{"formula": "O-covered Mo(110) (0.50 ML, threefold sites, 2×1)", "case": "surface Mo atom (bonded to 2 O and 10 Mo, and to Ru of the adsorbate; 1.2 Å below the adsorbate-free surface's top heavy atom) beside reacted (benzene)(1,3-cyclohexadiene)ruthenium (split into C6H8Ru (on Mo and O) and C6H6 (with no bond to the surface)), coverage 0.89 × 10¹⁴ cm⁻²", "xc": "r2SCAN+rVV10", "remark": "other products may be lower", "minimum Mo–O bond length [Å]": 2.02, "longest Mo–O bond length [Å]": 2.08, "Mo-Mo bond length (min) [Å]": 2.61, "Mo-Mo bond length (max) [Å]": 3.21, "r(Mo_surf–Ru_ads) [Å]": 2.59}